mBEEF run on NbRhNi4 (#216), neutral Ni monovacancy, 24 atoms per supercell finished: D(E) averaged from about 0.4 eV below to about 0.4 eV above E_F = 1.113 states/eV per atom
MACE-MPA-0 (machine-learned potential) run on Ba4Nb3O10 (#139), neutral O monovacancy (site 2 of 4), 34-atom supercell, elemental reference states finished: energy of formation = 5.7 eV
PBEsol+DMFT run on Ir2CoZn (Cm), Al substituting for Zn, 1 in 9 finished: highest long-lived on-site d-electron moment in the paramagnetic (PM) phase = 0.977 μB, maximum equal-time d-shell moment = 1.677 μB
HISS run on MgScZnIn (F-43m) finished: D(E) averaged from about 0.2 eV below to about 0.2 eV above E_F = 0.285 states/eV per atom, mean Fermi speed = 7.064 10⁵ m/s